DFT results

At the r²SCAN+rVV10 level, antipolar Pbca Hf0.5Zr0.5O2 co-doped with 12.5% Y on the cation sublattice and 6.25% F on the anion sublattice (fully relaxed Hf14Zr14Y4O60F4 supercell, one special quasi-random structure) shows an effective coordination number (ECN) of Y of 6.9, a d_mean(Y), bond length of 2.257 angstrom, an effective coordination number (ECN) of Hf of 6.8, a d_mean(Hf), bond length of 2.135 angstrom, an effective coordination number (ECN) of Zr of 6.8 and a d_mean(Zr), bond length of 2.150 angstrom.
According to r²SCAN+rVV10, rock salt ZnO with Y on 4.17% of the cation sites and compensating vacancies on 2.08% of the cation sites (stress-free, one quasi-random Zn45Y2O48 cell) has an effective coordination number (ECN) of Y of 5.9, a d_mean(Y), bond length of 2.230 angstrom, an effective coordination number (ECN) of Zn of 5.9, a d_mean(Zn), bond length of 2.129 angstrom, an effective coordination number (ECN) of O of 5.8 and a d_mean(O), bond length of 2.132 angstrom.